Crystal, Space group, Case, observed, Theory, Remark, Result
Ti3CN2, "Immm, #71", "(001)-oriented surface, t_film = 9.1 Å", -, PET-OMat-S (machine-learned potential), -, surface formation energy 2.48 J/m²
Mg4ZnO5, "R-3m, #166", "point defect Al_Mg (site 2 of 2), site fraction 1/16", -, DFT (PBEsol), -, lattice parameter along the a axis 2.993 angstrom; unit-cell parameter c 36.76 angstrom; average nearest-neighbor distance at the 6-coordinate dopant site 1.973 angstrom; relative change in volume per atom 0.983 %
AlB3N4, "P-43m, #215", -, -, DFT-LDA, -, ω_max(Γ) of the simulation cell 1038 cm^-1; formation energy referenced to the F-43m phases of BN and AlN 303.2 meV/atom
lautite (CuAsS), -, -, -, r²SCAN+SOC, -, average DOS within approximately ±0.4 eV of the Fermi level 0.070 states/eV per atom
Co2PtAl, "I4/mmm, #139", "(100)-oriented surface, t_film = 7.3 Å", -, DFT (PBEsol), -, average DOS within approximately ±0.2 eV of the Fermi level 1.229 states/eV per atom; spin polarization ratio near the Fermi energy -63.61 %; largest atomic spin magnetic moment 1.460 μ_B
TiSi2-type titanium digermanide, -, "(100)-oriented surface, t_film = 3.8 Å", -, DFT (PBE), -, average DOS within approximately ±0.2 eV of the Fermi level 0.691 states/eV per atom
MoGeSi, "I4mm, #107", "(110)-oriented surface, t_film = 4.6 Å", -, PET-OMAD-S (machine-learned potential), -, surface formation energy 1.87 J/m²
LiCdPtSn, "F-43m, #216", -, -, PET-OMAD-S (machine-learned potential), -, formation energy from the elements -0.50 eV per atom
MgZnO2, "P3m1, #156", "(11-20)-oriented surface, t_film = 6.6 Å", -, DFT (PBE), -, mean NN distance 1.924 angstrom; film thickness measured between the outermost atomic centers 5.014 angstrom; shortest interatomic contact 1.882 angstrom
TaWSSe3, "P3m1, #156", "neutral point defect S_i, 24-site supercell, all Δμ = 0 relative to the elemental phases", -, DFT (PBE), doubtful: it includes the strain energy of another functional's geometry, formation enthalpy 1.96 eV
SnGe4Te5, "Cm, #8", "neutral point defect Sn_Ge (site 2 of 4), 30 atoms per supercell", -, PBE0@PBE, -, calculated largest eigenvalue gap in the neighborhood of the Fermi level 0.941 eV; calculated highest occupied to lowest unoccupied eigenvalue gap 0.941 eV
TaZrN, P31m, -, -, DFT (PBEsol), -, average DOS within approximately ±0.4 eV of the Fermi level 0.450 states/eV per atom
Os4GeSn3, R3, -, -, AM05, -, cell volume per atom 16.5 Å³/atom
Ge3Si5, R3m, "neutral Si-on-Ge antisite (site 3 of 3), 32-atom cell", -, DFT (PBE), -, average nearest-neighbor outward relaxation at the defect site -0.037 angstrom; max. displacement of host atoms 0.044 angstrom
As2S3 (arsenious sulfide), -, ultrathin sheet, -, DFT (r2SCAN), -, EA 3.35 eV
zinc-blende indium mononitride, -, "(110)-oriented surface, t_film = 7.1 Å", InN (P63mc): electron affinity 5.7 eV, revTPSS, -, EA 4.60 eV
MgHg4Te5, "I-4m2, #119", -, -, DFT (PBE), doubtful: it includes the strain energy of another functional's geometry, formation energy from the elements -0.33 eV per atom
W2CoB2, "Immm, #71", "(100)-oriented surface, t_film = 4.7 Å", -, DFT (PBEsol), -, average DOS within approximately ±0.2 eV of the Fermi level 0.841 states/eV per atom
Co2NiSi6, "Immm, #71", "(100)-oriented surface, t_film = 3.8 Å", -, DFT-LDA, -, average DOS within approximately ±0.2 eV of the Fermi level 0.525 states/eV per atom
Sb4SSe2Te3, -, "point defect As_Se (6-fold site) in a sheet, site fraction 1/4", -, DFT-LDA, -, calculated largest eigenvalue gap in the neighborhood of the Fermi level 0.356 eV; calculated highest occupied to lowest unoccupied eigenvalue gap 0.000 eV
2H-aluminium nitride, -, "(10-10)-oriented surface, t_film = 8.1 Å", "AlN (P63mc): ionisation energy 9.5 eV (air-exposed epitaxial film, unchanged after sputter and anneal, synchrotron ARUPS)", r²SCAN+D3(BJ), -, ionization potential (IP) 5.87 eV
Mg3AsSb, "Pmm2, #25", "point defect Ge_Sb, dopant: Ge, 25%", -, DFT (r2SCAN), -, calculated largest eigenvalue gap in the neighborhood of the Fermi level 0.362 eV; calculated highest occupied to lowest unoccupied eigenvalue gap 0.000 eV
In4As3Sb, P3m1, "(11-20) surface, 6.7 Å film", -, PBE+D3(BJ), -, ionization potential (IP) 4.95 eV
GeSnO4, Cmmm, "(010) surface, 13.3 Å film", -, DFT (PBEsol), -, calculated lowest direct band-gap energy E_dir 0.615 eV